First-principles data

DFT (PBEsol) gives Rh3Sb [P6_3/mmc] a lowest zone-center optical phonon frequency (negative if imaginary) of -61.23 1/cm.
hybrid DFT (HSE06) gives BaSe2Te [Cc] (remark: doubtful: it relaxed to a cell whose proportions differ from the given one's by over 8%) a lowest zone-center optical phonon frequency (negative if imaginary) of 25.68 1/cm.